First-principles data

Crystal  System  Theory  Remark  Lower bound on log10 of the ratio of uptake rates, Cu(111) to AlN, at 150 °C  Lower bound on log10 of the ratio of uptake rates, Cu(111) to AlN, at 250 °C  Lower bound on log10 of the ratio of uptake rates, Cu(111) to AlN, at 350 °C  Upper limit of log10 of the uptake rate on Cu(111) over that on AlN at 150 °C  Upper limit of log10 of the uptake rate on Cu(111) over that on AlN at 250 °C  Upper limit of log10 of the uptake rate on Cu(111) over that on AlN at 350 °C
bare Cu(111) versus AlN(0001), with NH2 on three in four of the top Al atoms and NH3 on the rest  initial uptake of methoxo(methyl)bis(methylcyclopentadienyl)hafnium with no inhibitor, precursor partial pressure 10 Pa  transition-state theory on rev-vdW-DF2//r2SCAN+rVV10 (no better than guessing on published processes)  this method missed its lab check on sticking probabilities; first steps on ideal surfaces, not a film's selectivity; the limits are for a further step that takes 1 s or no time; this approach missed its lab check on selectivity; uptake on AlN is rough; uptake on Cu(111) may be too high  11.7  9.3  7.8  19.9  16.0  13.4